First-principles data

bare TiN(100), reaction [CH3S]* + Ru(tmm)(CO)3 → [CH3S]Ru(tmm)(CO)2* + CO (Ru(tmm)(CO)3 = tricarbonyl(trimethylenemethane)ruthenium) at a full inhibitor layer of methanethiol (bound by MeSH → CH3S* + ½ H2; 6.2 per nm²), 1.78 nm² cell, gas at 10 Pa | transition-state theory on r2SCAN+rVV10 (remark: not checked against measurements; an unconfirmed saddle; its electronic state is in doubt; with estimated vibrations) | log10 of the net rate per site in s⁻¹, ignoring competing reactions (150 °C) -19.9 | log10 of the net rate per site in s⁻¹, ignoring competing reactions (250 °C) -16.6 | log10 of the net rate per site in s⁻¹, ignoring competing reactions (350 °C) -14.3
SiOCH, modeled as methylated amorphous SiO₂ with 2.8 Si-CH₃ and 1.4 OH per nm², reaction Mo(CO)6 → Mo(CO)5* + CO, at a gas pressure of 10 Pa, in a 1.45 nm² simulation cell | transition-state theory on HSE06-D3(BJ)//r2SCAN+rVV10 (remark: r2SCAN+rVV10 missed its lab check on sticking probabilities; one patch of a glass that a learned potential made; the slab may have a lower form) | log10 of the net rate per site in s⁻¹, ignoring competing reactions (150 °C) -7.8 | log10 of the net rate per site in s⁻¹, ignoring competing reactions (250 °C) -6.2 | log10 of the net rate per site in s⁻¹, ignoring competing reactions (350 °C) -5.1 | log10 of the net rate per site in s⁻¹, ignoring competing reactions (450 °C) -4.3